Computed values

We ran r²SCANh on KFePdF6 (Pmna, orthorhombic) and found that its formation energy is -2.43 eV/atom.